CaRh2O4 (space group Fd-3m) by DFT (r2SCAN) -> nearest neighbours (Rh–O) 2.06 Å, nearest neighbours (Ca–O) 2.21 Å